DFT results

1. In7RuSb8 [P-4m2], dopants on mutually distant sites: optB88-vdW net spin moment of the cell 0.007 μB, largest spin moment on one atom 0.001 μB
2. ordered Sn0.25Ge0.75 [Cmcm]: HSE06 density of states within about 0.4 eV of the Fermi level 0.023 states/eV per atom
3. (100) Hf3NbCN2 surface [I4mm], thickness t = 11.2 Å: HSE06 computed band gap 0.0 eV
4. LiLa2FeO6 [R-3], Ge atom occupying an O lattice site, sublattice concentration 1/24: HISS (remark: not the ground state) computed widest gap near the Fermi level 1.990 eV, computed gap between filled and empty levels 1.990 eV, net spin moment of the cell 16 μB, largest spin moment on one atom 3.397 μB
5. La4Lu2IrTe2 [Amm2]: r²SCAN (remark: doubtful: the cell and its end members may not have kept one structure) energy of mixing from La6IrTe2 and Lu6IrTe2 in the P-62m structure 142.4 meV/atom
6. Pd6Al5 [Immm]: PET-OMat-S (machine-learned potential) (remark: without LO-TO splitting) top optical phonon 324 cm⁻¹
7. (100) VCr8 surface [I4/mmm], thickness t = 4.2 Å: r²SCAN (remark: doubtful: the cells may be in different spin or electronic states, so their differences needn't come from the stated change) mean distance to the nearest neighbour 2.588 Å, distance between the film's outermost nuclei 3.335 Å, shortest distance between two atoms 2.573 Å
8. Pb3O4 [Pbam], Be substituting for Pb (site 2 of 2), 1 in 12: r²SCAN computed widest gap near the Fermi level 1.413 eV, computed gap between filled and empty levels 1.413 eV [experimental value: undoped Pb3O4 (P42/mbc): band gap 2.1 eV (diffuse reflectance spectroscopy)]